Calculated properties

compound, space group, case, theory, remark, result, experimental value
GaAuMg2Sr, I4mm, gold-197 Mössbauer spectra, r2SCAN, -, Au quadrupole splitting -1.68 mm/s; V_zz(Au) -15.8 ×10²¹ V/m²; η_Q(Au) 0.00, -
amorphous InGaZnO4, -, nickel substitutional on gallium (NiGa), HSE06, this method missed its lab check; a learned potential made the glass; only 2 of 6 sites gave a value, "standard deviation over sites of the vertical charge transition level above the VBM, charge 0 to +1 0.07 eV", -
InTiPt2, Pmmn, -, r2SCAN, -, V_zz(Pt) 1.32 ×10²¹ V/m²; η_Q(Pt) 0.21, -
IrSrBa4, C2/c, -, r2SCAN, -, magnitude of the Ir quadrupole coupling constant 149 MHz; highest-frequency Ir NQR line 79.4 MHz, -
PrTaO4, P21/c, -, r2SCAN, -, Fröhlich coupling constant α for holes 4.76; hole polaron binding energy 356 meV, -
Zn3Co, P63/mmc, -, r2SCAN, "With all its spins parallel, the crystal lies 67 meV per spin above this order in r2SCAN, which is far more than in the model. So its spins don't follow the model, and none of these values can be relied on", paramagnetic Curie–Weiss temperature 27 K, -
SrLi4N2, I41/amd, conduction electrons, r²SCAN with spin–orbit coupling, -, (S²σ/τ)_max at T = 300 K 4.1 ×10¹⁰ W/(m K² s), -
NbCsS3, P21/m, -, r²SCAN+rVV10 shifted to the HSE06 gap, -, threshold energy for direct absorption of 10 per micrometer 2.09 eV; direct absorption coefficient at 589 nm 11 per μm, -
ZnSn0.875Ge0.125P2, I-42d, chemically disordered alloy, HSE06, -, computed E_g bowing factor 0.65 eV, -
Bi3Sr2, Pnna, free holes, r²SCAN with spin–orbit coupling, "The undoped crystal's own electrons and holes change the coefficient by 10 μV/K or more up to 10²¹ per cm³ at 300 K, up to 10²¹ at 600 K and up to 10²¹ at 900 K, and the second set's often at heavier doping and lower temperature too. Those values, of which some even have their sign reversed, hang on the overlap, and on giving electrons and holes the same relaxation time. r2SCAN can close a real gap. HSE06 gives these bands no gap", "S (300 K, doping 1e+18 cm⁻³) -9 uV/K; S (300 K, doping 1e+19 cm⁻³) -9 uV/K; S (300 K, doping 1e+20 cm⁻³) -9 uV/K", -
MgZrWO6, P42nm, at 300 K, r2SCAN, -, grain-interior phonon thermal conductivity parallel to a at 100 nm grain size 2.8 W/mK; phonon thermal conductivity in the b direction inside one 100 nm grain 2.8 W/mK; c-axis lattice thermal conductivity of a single 100 nm grain 2.3 W/mK, -
Ba2In, I4/mmm, -, r2SCAN, -, V_zz(Ba) 2.69 ×10²¹ V/m²; η_Q(Ba) 0.14; magnitude of the Ba quadrupole coupling constant 15.4 MHz; highest-frequency Ba NQR line 7.71 MHz; V_zz(In) -5.15 ×10²¹ V/m²; η_Q(In) 0.04, -
Cu2AgSbS4, I-42m, -, GW (G₀W₀@HSE06), -, computed band gap 0.86 eV, -
C12H11HgI2N3O2, P-1, -, r²SCAN+rVV10, -, V_zz(Hg) -38.8 ×10²¹ V/m²; η_Q(Hg) 0.73; magnitude of the Hg quadrupole coupling constant 363 MHz; highest-frequency Hg NQR line 197 MHz, -
rock-salt calcium sulfide, Fm-3m, "manganese substitutional on calcium (MnCa), at the chemical potential limit most favorable to the defect", r²SCAN with HSE06 band edges, -, formation energy with the Fermi level at midgap 0.50 eV, -
dimolybdenum carbide (010)/iron monostannide (0001) interface, -, -, r²SCAN+rVV10, -, ideal work of separation 3.85 J/m^2; shortest interatomic distance across the interface 2.14 Å; contact potential difference (CPD) -0.58 eV, -
Ir2RhNpB2, Cmmm, -, r2SCAN, -, V_zz(B) -0.20 ×10²¹ V/m²; magnitude of the B quadrupole coupling constant 0.199 MHz; highest-frequency B NQR line 0.106 MHz, -
Sr4RhSn, C2/c, -, r2SCAN, -, unscreened plasma frequency 1.44 eV; Fermi-surface rms average of v_F 3.05 ×10⁵ m/s; product of electrical resistivity ρ and carrier mean free path λ 82.7 ×10⁻¹⁶ Ω m²; minimum plasma frequency 0.85 eV; largest principal plasma frequency 1.94 eV; resistivity × MFP along the best axis 55.4 ×10⁻¹⁶ Ω m², -
dibismuth trimolybdenum dodecaoxide (Bi2Mo3O12), P21/c, "bismuth vacancy (VBi), crystallographic site 4e, x/a = 0.09, y/b = 0.13, z/c = 0.42", HSE06, further charges may be stable, triple donor level (3+/2+) above E_v 0.10 eV; triple donor level (3+/2+) below E_c 3.58 eV, -
Al2Ir2Mn3Ti, P-4m2, iridium-193 Mössbauer spectra, r2SCAN, -, Ir quadrupole splitting 1.20 mm/s; V_zz(Ir) 7.81 ×10²¹ V/m²; η_Q(Ir) 0.01, -
Rb2Sr2C3O9, I213, -, r2SCAN, -, root-mean-square displacement of Rb along one axis at 298 K 0.136 Å; root-mean-square displacement of Sr along one axis at 298 K 0.102 Å; root-mean-square displacement of C along one axis at 298 K 0.103 Å; root-mean-square displacement of O along one axis at 298 K 0.138 Å, -
Pd2Cu5Au, I4/mmm, -, r2SCAN, -, magnitude of the Au quadrupole coupling constant 176 MHz; highest-frequency Au NQR line 88.2 MHz, -
BiAgSeS, P63mc, -, r²SCAN+rVV10 and r²SCAN, -, polaron effective mass m*_p (electron) 0.20 m_e, -
Hg2CuBSe4, I-4, free holes, HSE06 with spin–orbit coupling, -, (S²σ/τ)_max at T = 300 K 10 ×10¹⁰ W/(m K² s); (S²σ/τ)_max at T = 600 K 35 ×10¹⁰ W/(m K² s); (S²σ/τ)_max at T = 900 K 58 ×10¹⁰ W/(m K² s), -
InZn2AuSr, Imm2, -, r2SCAN, -, magnitude of the Au quadrupole coupling constant 137 MHz; highest-frequency Au NQR line 78.7 MHz, -
Au3Pd3Sc2, R32, gold-197 Mössbauer spectra, r2SCAN, -, Au quadrupole splitting -2.31 mm/s; V_zz(Au) -19.5 ×10²¹ V/m²; η_Q(Au) 0.86, -
wurtz-stannite copper zinc silicon sulfide, -, at the r²SCAN equilibrium geometry, G₀W₀@HSE06, -, computed minimum direct band gap 3.12 eV, "smallest direct gap = 3.39 eV (wurtz-stannite, single crystal, E perpendicular to c, extrapolated to 0 K, piezoreflectance)"
gallium selenide/GeBi2Te4 heterobilayer, -, -, r²SCAN+rVV10 with HSE06 band edges, -, E_c(GaSe) - E_c(GeBi2Te4) 1.411 eV, -
NbGaSr2O6, I4/m, "iron substitutional on niobium (FeNb), at the chemical potential limit most favorable to the defect", r²SCAN with HSE06 band edges, further charges may be stable, formation energy with the Fermi level at midgap 0.12 eV, -
IrCuS2, R-3m, -, r2SCAN, -, V_zz(Ir) 13.8 ×10²¹ V/m²; η_Q(Ir) 0.00, -
LiBaAs, P-6m2, As vacancy, DD-RSH-CAM, further charges may be stable, triple donor level (3+/2+) above E_v 0.10 eV; triple donor level (3+/2+) below E_c 1.24 eV; double donor level (2+/1+) above E_v 0.76 eV; double donor level (2+/1+) below E_c 0.58 eV; donor level (1+/0) above E_v 1.34 eV; donor level (1+/0) below E_c 0.00 eV, -
Zr5Sc, Amm2, -, r2SCAN, -, interstitial electron count per f.u. 0.03, -